Computed values

r2SCAN+D3(BJ) predicts that 2H-SnS2 (space group P-3m1) (+0.5% biaxial strain in the (0001) plane) has a strain energy per atom of 0.462 meV/atom and an average of the two in-plane principal stresses (tension taken as positive) of 0.803 GPa. Tersoff (force field) gives ordered Ge₀.₂₅Si₀.₇₅ (space group P-4m2, No. 115) (+3.6% biaxial strain in (110), no Poisson relaxation) a strain energy per atom of 32.19 meV/atom and an average of the two in-plane principal stresses (tension taken as positive) of 6.434 GPa. DFT-LDA gives Hf₂ZrC₃ (space group P-3m1, No. 164) (at the lattice parameters of Hf₂TiC₃) a calculated electronic band gap of 0.00 eV. Experimentally, unstrained AuAl2 (Fm-3m) has a resistivity of 8 μΩ cm. GGA-PBEsol predicts that purple plague (AuAl₂) (space group Fm-3m, No. 225) (+0.8% (110) biaxial strain) has a bulk resistivity at room temperature of 5.9 μΩ-cm.